DFT results

formula & case & functional & remark & result \\
\hline
gaseous In(SiH3)2 & name: bis(silyl)indium & B2GP-PLYP-D3(BJ)//ωB97X-D3(BJ) & not checked against measurements & vertical ionization energy 6.84 eV; adiabatic ionization energy 5.95 eV; vertical electron affinity 1.24 eV; adiabatic electron affinity 1.94 eV; anion vertical detachment energy 2.47 eV \\
gaseous AlMe(NHtBu) & name: (tert-butylamido)(methyl)aluminium & B2GP-PLYP-D3(BJ)//ωB97X-D3(BJ) & not checked against measurements & vertical ionization energy 6.97 eV; adiabatic ionization energy 5.85 eV; vertical electron affinity 0.55 eV; adiabatic electron affinity 0.89 eV; anion vertical detachment energy 1.15 eV \\
gaseous BCl3(NCMe) & name: (acetonitrile)trichloroboron & r²SCAN-D4//ωB97X-D3(BJ) & not checked against measurements & vertical ionization energy 9.46 eV; adiabatic ionization energy 9.31 eV; adiabatic electron affinity 1.46 eV; anion vertical detachment energy 3.11 eV \\
gaseous MoMe5 & name: pentamethylmolybdenum & PBE0-D3(BJ)//ωB97X-D3(BJ) & not checked against measurements & vertical ionization energy 7.06 eV; adiabatic ionization energy (the cation is rearranged) 6.39 eV; vertical electron affinity 0.13 eV; adiabatic electron affinity 1.07 eV; anion vertical detachment energy 2.22 eV \\
gaseous Mg(OH) & name: hydroxomagnesium & r²SCAN-D4//ωB97X-D3(BJ) & not checked against measurements & vertical ionization energy 7.55 eV; adiabatic ionization energy 7.48 eV; vertical electron affinity 0.93 eV; adiabatic electron affinity 1.00 eV; anion vertical detachment energy 1.05 eV \\
gaseous AlH2(CF3) & name: dihydrido(trifluoromethyl)aluminium & ωB97M-V//ωB97X-D3(BJ) & - & vertical ionization energy 11.38 eV \\
gaseous AlH3 & name: aluminium trihydride & B2GP-PLYP-D3(BJ)//ωB97X-D3(BJ) & - & vertical ionization energy 11.29 eV; adiabatic ionization energy 10.32 eV \\
gaseous GeHMe3 & name: trimethylgermane & B2GP-PLYP-D3(BJ)//ωB97X-D3(BJ) & not checked against measurements & vertical ionization energy 10.38 eV; adiabatic ionization energy 9.25 eV \\
gaseous GaH(OH2) & name: aquahydridogallium & r²SCAN-D4//ωB97X-D3(BJ) & not checked against measurements & vertical ionization energy 7.57 eV; adiabatic ionization energy 7.22 eV; adiabatic electron affinity (the anion is in loosely held pieces) 0.45 eV; anion vertical detachment energy (the anion is in loosely held pieces) 0.72 eV \\
gaseous AlF3(SMe2) & name: (dimethyl sulfide)trifluoroaluminium & PBE0-D3(BJ)//ωB97X-D3(BJ) & not checked against measurements & vertical ionization energy 10.87 eV; adiabatic ionization energy (the cation is in loosely held pieces) 9.48 eV; adiabatic electron affinity (the anion is in loosely held pieces) 0.84 eV; anion vertical detachment energy (the anion is in loosely held pieces) 4.46 eV \\
gaseous Ni(CO)3(CNMe) & name: tricarbonyl(methyl isocyanide)nickel & ωB97M-V//ωB97X-D3(BJ) & not checked against measurements; the double hybrid and the other functionals disagree & vertical ionization energy 7.43 eV \\
gaseous ZrO(OH)2 & name: dihydroxooxozirconium & PBE0-D3(BJ)//ωB97X-D3(BJ) & not checked against measurements & vertical ionization energy 10.34 eV; adiabatic ionization energy 9.24 eV; vertical electron affinity 0.95 eV; adiabatic electron affinity 1.12 eV; anion vertical detachment energy 1.23 eV \\
gaseous Sn(tBu)(NMe2) & name: (tert-butyl)(dimethylamido)tin & PBE0-D3(BJ)//ωB97X-D3(BJ) & not checked against measurements & vertical ionization energy 7.27 eV; adiabatic ionization energy 6.82 eV; vertical electron affinity 0.40 eV; adiabatic electron affinity 0.68 eV; anion vertical detachment energy 1.18 eV \\
gaseous Zr(OH)4 & name: tetrahydroxozirconium & PBE0-D3(BJ)//ωB97X-D3(BJ) & not checked against measurements & vertical ionization energy 10.51 eV; adiabatic ionization energy 10.09 eV \\
gaseous AsO(OH) & name: hydroxooxoarsenic & CCSD(T)//ωB97X-D3(BJ) & not checked against measurements & vertical ionization energy 10.93 eV; adiabatic ionization energy 10.68 eV; vertical electron affinity 0.55 eV; adiabatic electron affinity 0.86 eV; anion vertical detachment energy 1.01 eV \\
gaseous Si(nPr)(OMe) & name: methoxo(propyl)silicon & PBE0-D3(BJ)//ωB97X-D3(BJ) & not checked against measurements & vertical ionization energy 7.93 eV; adiabatic ionization energy 7.44 eV; adiabatic electron affinity 0.30 eV; anion vertical detachment energy 0.48 eV \\
gaseous Me2NNH2 & name: 1,1-dimethylhydrazine & CCSD(T)//ωB97X-D3(BJ) & - & vertical ionization energy 8.88 eV; adiabatic ionization energy 7.31 eV \\
gaseous CoCl(tmeda) & name: chloro(tetramethylethylenediamine)cobalt & r²SCAN-D4//ωB97X-D3(BJ) & not checked against measurements & vertical ionization energy 5.72 eV; adiabatic ionization energy 5.51 eV \\
gaseous ZnHCl & name: chlorohydridozinc & ωB97M-V//ωB97X-D3(BJ) & not checked against measurements & vertical ionization energy 11.55 eV; adiabatic ionization energy 11.31 eV; adiabatic electron affinity 0.25 eV; anion vertical detachment energy 1.32 eV \\
gaseous In(NEtMe)3 & name: tris(ethylmethylamido)indium & B2GP-PLYP-D3(BJ)//ωB97X-D3(BJ) & not checked against measurements & vertical ionization energy 7.28 eV; adiabatic ionization energy 6.73 eV; adiabatic electron affinity 0.80 eV; anion vertical detachment energy 1.55 eV \\
gaseous GeH2Ph & name: dihydrido(phenyl)germanium & PBE0-D3(BJ)//ωB97X-D3(BJ) & not checked against measurements & vertical ionization energy 7.49 eV; adiabatic ionization energy 6.78 eV; vertical electron affinity 1.11 eV; adiabatic electron affinity 1.66 eV; anion vertical detachment energy 2.16 eV \\
gaseous GaEtCl & name: chloro(ethyl)gallium & ωB97M-V//ωB97X-D3(BJ) & not checked against measurements & vertical ionization energy 7.86 eV; adiabatic ionization energy 6.85 eV; vertical electron affinity 1.35 eV; adiabatic electron affinity 1.89 eV; anion vertical detachment energy 2.21 eV \\
gaseous P4 & name: tetraphosphorus & B2GP-PLYP-D3(BJ)//ωB97X-D3(BJ) & - & vertical ionization energy 9.63 eV \\
gaseous RhO & name: rhodium monoxide & r²SCAN-D4//ωB97X-D3(BJ) & not checked against measurements & vertical ionization energy 8.86 eV; adiabatic ionization energy 8.84 eV; vertical electron affinity 1.53 eV; adiabatic electron affinity 1.53 eV; anion vertical detachment energy 1.53 eV \\
gaseous SnCl2(OMe) & name: dichloro(methoxo)tin & CCSD(T)//ωB97X-D3(BJ) & not checked against measurements & vertical ionization energy 9.14 eV; adiabatic ionization energy 8.27 eV; vertical electron affinity 3.04 eV; adiabatic electron affinity 3.87 eV; anion vertical detachment energy 4.48 eV \\
gaseous AlH3(NHMe2) & name: (dimethylamine)trihydridoaluminium & PBE0-D3(BJ)//ωB97X-D3(BJ) & not checked against measurements & vertical ionization energy 9.59 eV; adiabatic ionization energy 8.50 eV \\
gaseous Si2H6 & name: disilane & B2GP-PLYP-D3(BJ)//ωB97X-D3(BJ) & - & vertical ionization energy 10.55 eV; adiabatic ionization energy 9.45 eV \\
gaseous SnCl3(NiPr2) & name: trichloro(diisopropylamido)tin & B2GP-PLYP-D3(BJ)//ωB97X-D3(BJ) & not checked against measurements & vertical ionization energy 8.50 eV; vertical electron affinity 0.53 eV; adiabatic electron affinity 1.88 eV; anion vertical detachment energy 3.18 eV \\
gaseous InCl2(NH3) & name: amminedichloroindium & CCSD(T)//ωB97X-D3(BJ) & not checked against measurements & vertical ionization energy 8.11 eV; adiabatic ionization energy 6.98 eV; vertical electron affinity 1.95 eV; adiabatic electron affinity 2.74 eV; anion vertical detachment energy 3.58 eV \\
gaseous GaMe2(CH2tBu) & name: dimethyl(neopentyl)gallium & r²SCAN-D4//ωB97X-D3(BJ) & this method's mean absolute error is over its lab check's limit & vertical ionization energy 8.58 eV \\
gaseous Ru(cod)(CO)3 & name: tricarbonyl(1,5-cyclooctadiene)ruthenium & ωB97M-V//ωB97X-D3(BJ) & not checked against measurements & vertical ionization energy 7.52 eV; adiabatic ionization energy 6.60 eV; adiabatic electron affinity (the anion is rearranged) 0.30 eV; anion vertical detachment energy (the anion is rearranged) 1.54 eV \\
gaseous IrClBr & name: bromochloroiridium & B2GP-PLYP-D3(BJ)//ωB97X-D3(BJ) & not checked against measurements & vertical ionization energy 9.69 eV; vertical electron affinity 3.00 eV; adiabatic electron affinity 3.11 eV; anion vertical detachment energy 3.24 eV \\